Computed values

As dangling bond (backed by one As, one Ga and one In) with added Cl near the interface of Al2O3 on As-terminated In0.5Ga0.5As(001), interface 2: In0.5Ga0.5As(001)/Al2O3, lower In0.5Ga0.5As face, As termination, 1.3 Å into In0.5Ga0.5As; HISS (remark: one site in one model; the site was built around H, so may be tight; a lower structure may be missing; the passivant also bonds to other atoms; a nearby site is lower; a lower state of another sort isn't counted; not checked against measurements); energy of reaction for passivation, with the atomic chemical potential fixed by Cl2 molecules and EF at the centre of the In0.5Ga0.5As band gap (negative if energy is released) -1.14 eV; passivation ΔE (exothermic negative) for reaction with HCl giving off 1/2 H2, Fermi level at gap center of In0.5Ga0.5As -0.12 eV
oxygen-vacancy–chlorine complex near the interface of an amorphous HfO2 film on amorphous InGaZnO4, 0.0 Å from interface 1 on the amorphous HfO2 side; HISS (remark: one site in one model; includes a wider rearrangement of the stack; a lower structure may be missing; not checked against measurements); energy change on passivation, atoms exchanged with Cl2 molecules, Fermi level at midgap of amorphous InGaZnO4 (negative if exothermic) -1.33 eV; passivation reaction energy with HCl as source and 1/2 H2 as by-product, EF at mid-gap of amorphous InGaZnO4 (negative if exothermic) -0.31 eV
an O vacancy with added Cl near the interface of nitrided SiO2 on the polar faces of 4H-SiC, 0.9 Å into the amorphous SiO2 from interface 1, the Si face, (0001), of 4H-SiC against nitrided SiO2; HSE06 (remark: one site in one model; not checked against measurements); energy change on passivation with the atomic chemical potential set by Cl2 molecules and the Fermi level at the center of the 4H-SiC bandgap (negative if energy is released) -1.71 eV; ΔE_pass for HCl → 1/2 H2 passivation (exothermic < 0), EF at midgap of 4H-SiC -0.73 eV